DFT results

- CrNbCSi (R3m), -1% biaxial strain in the (0001) plane: PBEsol density of states within about 0.2 eV of the Fermi energy 0.929 states/eV per atom, ⟨vF⟩ 2.639 10⁵ m/s, spin polarization near the Fermi level -8.86 %, maximum site-projected spin moment 0.225 Bohr magnetons, strain energy 2.482 meV atom⁻¹, mean in-plane stress (negative in compression) -3.018 GPa
- Al₂TaSbO₈ (#8): r2SCAN+rVV10 (remark: doubtful) orientationally averaged effective hole mass (harmonic average) 3.320 m_e
- TiSiO₄ (#30), -3% biaxial strain in the (001) plane: PBE0 calculated band-gap energy 4.97 eV
- Na2BiSbTe4 (C2/m): PET-OMat-S (machine-learned potential) average volume per atom 33.1 Å^3/atom
- Sc₃Si₂N₃O₄ (#119), at 7.5 GPa: r2SCAN average volume per atom 9.2 Å^3/atom
- delta′-NbN (P63/mmc): PBEsol formation energy -1.35 eV/atom; vs measured: NbN (phase not stated): formation enthalpy -235.9 kJ/mol (298 K)
- ordered Mg₀.₆Zn₀.₄O (#166), -3% uniaxial strain along [1-100]: PBE0+D4 calculated smallest direct gap 4.956 eV
- TiMoS₃Se (#156): LDA (remark: doubtful) density of states within about 0.2 eV of the Fermi energy 0.277 states/eV per atom